At the r2SCAN meta-GGA level, a (0001)-oriented rhombohedral BaSr₂(PO₄)₂ surface [R3̄m] shows an ionization energy of 5.04 eV.

According to r2SCAN meta-GGA, a (0001)-oriented trigonal NaScP₂S₆ surface [P3̄1c] has an ionization energy of 7.03 eV.

According to r2SCAN+rVV10, the (0001) surface of AlS [P63/mmc] has an ionization energy of 6.21 eV.

According to r2SCAN+rVV10, a (001)-oriented tetragonal Ba₃Zr₂O₇ surface [I4/mmm] has an ionization energy of 4.10 eV.

According to r2SCAN meta-GGA, the (100) surface of Bi2SeS2 [Pnma] has an ionization energy of 5.75 eV.

According to r2SCAN meta-GGA, a (010)-oriented monoclinic CuCd₂AlS₄ surface [Cm] has an ionization energy of 5.12 eV.

At the r2SCAN meta-GGA level, a (110)-oriented orthorhombic LaTaON₂ surface [Fmmm] shows an ionization energy of 4.82 eV.

According to r2SCAN meta-GGA, a (110)-oriented orthorhombic InCl₃ surface [Cmcm] has an ionization energy of 8.31 eV.

At the r2SCAN+rVV10 level, a (102̄)-oriented monoclinic AsTeSe surface [C2/m] shows an ionization energy of 4.84 eV.

At the r2SCAN meta-GGA level, a (110)-oriented triclinic Cu₃Mo₂O₉ surface [P1̄] shows an ionization energy of 6.60 eV.

According to r2SCAN meta-GGA, a (111̄) slab of monoclinic PbBiO(AsO₄) [C2/m] has an ionization energy of 5.24 eV.

At the r2SCAN+rVV10 level, a (130)-oriented orthorhombic BaYCuSe₃ surface [Cmcm] shows an ionization energy of 4.15 eV.

At the r2SCAN meta-GGA level, the (10-14) surface of KCeS2 [R-3m] shows an ionization energy of 3.08 eV.

At the r2SCAN meta-GGA level, a (001)-oriented monoclinic Rb₂Zn₂O₃ surface [C2/m] shows an ionization energy of 2.20 eV.

According to r2SCAN meta-GGA, a (110)-oriented chalcopyrite CdGeAs₂ surface [I4̄2d] has an ionization energy of 5.24 eV.

According to r2SCAN meta-GGA, a (211)-oriented pyrochlore Mn₂Sc₂O₇ surface has an ionization energy of 5.78 eV.

According to r2SCAN meta-GGA, a (100)-oriented monoclinic LaSbO₄ surface [P2₁/c] has an ionization energy of 5.97 eV.

According to r2SCAN meta-GGA, a (011̄2)-oriented 3R delafossite YCuO₂ surface has an ionization energy of 4.57 eV.

According to r2SCAN meta-GGA, the (011) surface of Li2Cr2O7 [C2/c] (no spin) has an ionization energy of 8.38 eV.

According to r2SCAN+rVV10, a (100)-oriented tetragonal Li₂CaGeSe₄ surface [I4̄2m] has an ionization energy of 6.45 eV.

According to r2SCAN meta-GGA, a (101̄0)-oriented hexagonal RaIn₂P₂ surface [P6₃/mmc] has an ionization energy of 2.96 eV.

At the r2SCAN+rVV10 level, the (010) surface of Cs2TeOF4 [Cmcm] shows an ionization energy of 5.72 eV.

According to r2SCAN meta-GGA, the (001) surface of Sr5Al3F19 [I4/m] has an ionization energy of 8.20 eV.

According to r2SCAN meta-GGA, a (0001)-oriented rhombohedral In₆WO₁₂ surface [R3̄] has an ionization energy of 7.13 eV.